DFT results

1. AlH(CH<sub>3</sub>)<sub>2</sub>I* → Al(CH<sub>3</sub>)<sub>2</sub>I* + H* on the Al-terminated θ-CuAl<sub>2</sub>(001) surface: harmonic transition-state theory on RPBE//rev-vdW-DF2 log10 of the forward rate constant in s⁻¹ at 200 °C 7.4, log10 of the forward rate constant in s⁻¹ at 300 °C 8.3, log10 of the forward rate constant in s⁻¹ at 400 °C 8.9, log10 of the reverse rate constant in s⁻¹ at 300 °C, per site at unit coverages 10.3
2. the Σ5 (001) twist grain boundary in diamond-cubic Si: HSE06 (remark: from thin grains and few k-points, so it can be tenths of an eV off) calculated band-gap energy 1.41 eV, topmost occupied level with respect to the bulk VBM -0.18 eV, E<sub>LUL</sub> − E<sub>CBM</sub>,bulk 0.11 eV
3. gas-phase dissociative electron attachment e⁻ + tBuCHO → tBu⁻ + HCO, parent molecule: 2,2-dimethylpropanal: ωB97M-V//ωB97X-D3(BJ) (remark: not checked against measurements) thermochemical threshold at 0 K 3.53 eV
4. amorphous gallium zinc oxide with an atomic Ga:Zn ratio of 2:1, O atom (neighbours Ga at 1.88 Å (which has 4 O), Ga at 1.89 Å (3 O), Ga at 1.92 Å (4 O); 3.13 Å from the defect) at an O vacancy (charge +1; the missing O was bonded to 3 Ga; nearest metals Ga at 1.8 Å, Ga at 1.8 Å, Ga at 2.6 Å, Ga at 3.5 Å and Ga at 3.5 Å): HSE06 on r2SCAN geometries (remark: a learned potential made the glass; this form is never the stable one in HSE06) s-like net spin within the atom's PAW radius 0.007 electrons, atomic p spin population (PAW sphere) 0.056 electrons
5. amorphous 5:1:3 indium-gallium-zinc oxide, O atom (neighbours In at 2.04 Å (which has 5 O), In at 2.04 Å (5 O), In at 2.13 Å (6 O); 2.35 Å from the defect) at an O vacancy (charge +2; the missing O was bonded to 3 In and 1 Zn; nearest metals In at 2.3 Å, In at 2.7 Å, Zn at 2.7 Å, In at 2.8 Å and In at 3.4 Å), 1 eV broadening, energy scale calibrated to ZnO's measured peak: r2SCAN with a full core hole (remark: such values missed their lab check; a learned potential made the glass; includes a lasting rearrangement of the glass) O K-edge onset energy (σ = 0.25 Mb) 531.20 eV, spectral centroid E<sub>c</sub> of the oxygen K-edge absorption in the range 528 to 548 eV 538.59 eV, X-ray absorption peak energy E<sub>p</sub> (O K edge, 1st of 3 peaks) 533.4 eV, O K-edge absorption peak energy (2nd of 3 peaks) 538.9 eV, E<sub>peak</sub> (O K-edge absorption, peak 3 of 3) 545.5 eV
6. a stack of amorphous SiO2 between TaN(001) electrodes with 4.0 more O per nm², interface 1: r2SCAN (remark: one small model of the interface; the same calculation in HSE06 failed its lab check on electron barriers) hole barrier height from the Fermi level to the oxide VBM 3.36 eV
7. non-crystalline InGaZnO<sub>4</sub> formed by cooling at 270 kelvin per picosecond, O atom (neighbours Ga at 1.84 Å (which has 4 O), Zn at 1.94 Å (4 O), In at 2.06 Å (5 O); 2.64 Å from the defect) at an O vacancy holding one H (charge +1; as H on metal; the missing O was bonded to 1 In and 3 Zn; nearest metals Zn at 1.9 Å, Zn at 1.9 Å, Zn at 2.3 Å, In at 2.4 Å and Ga at 3.6 Å): HSE06 on r2SCAN geometries (remark: such values missed their lab check; a learned potential made the glass) ¹⁷O QCC (C_Q) 6.64 MHz, asymmetry parameter η of the electric field gradient tensor 0.42
8. wurtzite AlN with In on 16.7% of the cation sites, (0001) film at 0% biaxial strain, one quasi-random Al40In8N48 cell, uniform polarization reversal through the layered hexagonal structure: r2SCAN+rVV10 mean anion shift relative to the cation sublattice 1.218 angstrom, effective charge of an anion over its travel -2.97 e
9. a-Ga<sub>2</sub>O<sub>3</sub>, Ga atom (bonded to 5 O; 3.88 Å from the defect) at an O vacancy (charge +2; the missing O was bonded to 3 Ga; nearest metals Ga at 2.2 Å, Ga at 2.4 Å, Ga at 2.7 Å, Ga at 3.4 Å and Ga at 3.5 Å): LAK on r2SCAN geometries (remark: such values missed their lab check; a learned potential made the glass) ⁷¹Ga quadrupole coupling constant (C_Q) 10.3 MHz
10. clean Co(0001), O atom (in C5O5W; bonded to C, and to Co of the surface; O-C 1.21 Å, O-surface Co 2.15 Å) of reacted W(CO)6 (split into C5O5W (on Co) and CO (on Co)), coverage 1.19 per nm²: r2SCAN ΔSCF on r2SCAN+rVV10 geometries (remark: its lab check passed, but had no case like this; other products may be lower) O 1s binding energy (referenced to the Fermi level, calibrated to one measured line) 531.38 eV
11. polar orthorhombic (Pca21) ZrO<sub>2</sub> with Sr on 6.25% of the cation sites and compensating vacancies on 3.12% of the O sites, stress-free, one quasi-random Zr30Sr2O62 cell, lowest unconstrained path found for polarization reversal in 32 formula units: r2SCAN (remark: not checked against measurements) energy barrier to polarisation reversal, ΔE<sub>b</sub> 27.2 meV per formula unit
12. antipolar orthorhombic Pbca HfO<sub>2</sub> with cation fractions of 12.5% lanthanum and 12.5% niobium, stress-free, one quasi-random Hf24La4Nb4O64 cell: r2SCAN+rVV10 (remark: not checked against measurements) pseudocubic lattice parameter, shortest axis 5.063 angstrom, intermediate pseudocubic lattice parameter 5.117 angstrom, length of the longest pseudocubic cell edge 5.265 angstrom
13. polar orthorhombic (Pca21) Hf<sub>0.5</sub>Zr<sub>0.5</sub>O<sub>2</sub> with Ca on 3.12% of the cation sites and compensating vacancies on 1.56% of the O sites, (001) film at +2% biaxial strain, one quasi-random Zr16Hf15CaO63 cell, single domain, axis 1 the long one and 3 along the polarization as counted from fluorite: r2SCAN+rVV10 (remark: not checked against measurements) elastic stiffness coefficient c11 (Voigt notation) 262 GPa, elastic stiffness coefficient c22 (Voigt notation) 361 GPa, elastic stiffness coefficient c33 (Voigt notation) 350 GPa, elastic stiffness coefficient c23 (Voigt notation) 109 GPa, elastic stiffness coefficient c13 (Voigt notation) 77 GPa, elastic stiffness coefficient c12 (Voigt notation) 81 GPa
14. alpha-gallium mononitride, Si<sub>Ga</sub>–H<sub>i</sub>, charge 0: r2SCAN (remark: such values missed their lab check, which had only other elements) initial-state chemical shift of the Ga 2p binding energy with respect to the defect-free host, averaged over 2 atoms located 2.3 Å from the center of the defect -0.06 eV, initial-state chemical shift of the Ga 2p binding energy with respect to the defect-free host, averaged over 2 atoms located 2.7 Å from the center of the defect 0.16 eV, initial-state chemical shift of the Ga 2p binding energy with respect to the defect-free host, averaged over 2 atoms located 3.4 Å from the center of the defect 0.06 eV, initial-state Ga 2p core-level shift ΔE<sub>B</sub> with respect to the perfect crystal for the atom at 3.5 Å from the defect centre 0.00 eV, initial-state chemical shift of the Ga 2p binding energy with respect to the defect-free host, averaged over 3 atoms located 4.0 Å from the center of the defect 0.12 eV
15. amorphous In-Ga-Zn oxide (In:Ga:Zn = 2:1:2), Zn atom (neighbours O at 1.92, 1.95, 1.99 and 2.04 Å; nearest metal Zn at 2.92 Å), defect-free, quenched sample 2: LAK ΔSCF on r2SCAN geometries (remark: not checked against measurements; a learned potential made the glass) Zn 2p BE shift vs. mean Zn BE of the defect-free film -0.24 eV
16. pair of neutral Te and La atoms in vacuum, lowest electronic state found, head-on collision, by centre-of-mass energy: scalar-relativistic Hartree-Fock (remark: not checked against measurements) minimum approach distance at an energy of 1000 eV 0.751 angstrom, minimum approach distance at an energy of 3000 eV 0.538 angstrom
17. the reaction Ru(Me-amd)* → Ru(CH3NC(CH3)NCH2)* + H* on Ru(10-15), Me-amd: N,N'-dimethylacetamidinate: harmonic transition-state theory on rev-vdW-DF2 (remark: this method missed its lab check on barriers) log10 of the forward rate constant in s⁻¹ at 200 °C 7.8, log10 of the forward rate constant in s⁻¹ at 300 °C 8.7, log10 of the forward rate constant in s⁻¹ at 400 °C 9.3, log10 of the reverse rate constant in s⁻¹ at 300 °C, per site at unit coverages 5.1
18. Si0.5Ge0.5(100)-(2×1), with one H on each dimer atom, etch step (*Si)SiF3 + HF(g) + H2O(g) → *SiH + H2O(g) + SiF4(g) (HF breaking the last Si-Si back bond, with H2O as the proton's relay; once the site has reacted with 2 HF), at the Si that starts bonded to F at 1.58, F at 1.59, F at 1.59 and Si at 2.33 Å, whose 2.33 Å bond breaks, 1.22 nm² cell: r2SCAN+rVV10 (remark: its k-points omit Γ, so the gap may be too wide; may include the relief of strain in an etched pit; one random arrangement of the alloy) highest occupied energy level of the slab relative to vacuum after the reaction step and removal of any gaseous product -5.07 eV, E<sub>LUMO</sub> of the reacted slab (E<sub>vac</sub> = 0, any gas product removed) -3.25 eV
19. Nb at the Σ5 (001) twist boundary in body-centred cubic Mo, one solute atom per 0.99 nm²: RPBE (remark: only its sign in r2SCAN was checked against measurements) Rice-Wang embrittlement energy per solute atom, signed negative for embrittlers and positive for cohesion enhancers, solute at its lowest-energy site on either fracture surface 0.00 eV
20. wurtzite InN (P63mc), Mo on In's site, with the pure elements as reservoirs: HSE06 (remark: an unsure finite-size correction; a hybrid suits this metal reservoir poorly; not checked against measurements) formation energy for E<sub>F</sub> in the middle of the band gap -2.84 eV, thermodynamically stable charge state at E<sub>F</sub> = E<sub>VBM</sub> + E<sub>g</sub>/2 3 e, energy of formation for net charge +3 with the electron chemical potential at the VBM -3.86 eV
21. α-quartz SiO2 (P3221), interstitial K, net spin 1 μB at charge 0 and 0 μB at charge -1, in a metastable form at charge 0: HISS (remark: one charge is never the lowest (negative U); this method missed its lab check) transition level ε(0/−1) measured from the VBM 6.30 eV, transition level ε(0/−1) measured down from the CBM 2.67 eV
22. molybdenum diphosphide (Cmc2<sub>1</sub>, #36), r2SCAN structure, axes a < c < b: r2SCAN average carrier speed at the Fermi level 4.32 ×10⁵ m/s
23. the gas-phase reaction Mg(NMe2)2 + NH3 → Mg(NH2)(NMe2) + HNMe2: transition-state theory on CCSD(T)//PBE0-D3(BJ) (remark: not checked against measurements; the saddle lies below the separated products; the reactants first form a complex; the barrier from the reactants' complex may be much higher; at the collision or kT/h limit) log10 of the reaction frequency per molecule (s⁻¹) in 100 Pa of co-reactant at 400 °C 6.9
24. an isolated pair of neutral Ru and Sn atoms, lowest electronic state found, spin-unrestricted: scalar-relativistic r2SCAN difference between the numbers of majority- and minority-spin electrons at 1.5 Å 0.00, difference between the numbers of majority- and minority-spin electrons at 1.8 Å 2, difference between the numbers of majority- and minority-spin electrons at 2 Å 2, difference between the numbers of majority- and minority-spin electrons at 2.2 Å 2